Simulation summary

With GGA-PBE, we obtain for a two-dimensional crystal of WVZr2Se8 (on the lattice of Zr2VWS8) a density of states N(E) averaged over approximately E_F ± 0.2 eV of 0.553 states/eV per atom and a spin polarisation near the Fermi level of 32.60 %.
Calculations on FeRuBi2O6 (space group C2/m, No. 12) (at 3 GPa) with GGA-PBEsol yield a density of states N(E) averaged over approximately E_F ± 0.2 eV of 0.616 states/eV per atom, a spin polarisation near the Fermi level of -31.74 % and a largest single-site spin moment (m_max) of 2.841 Bohr magnetons.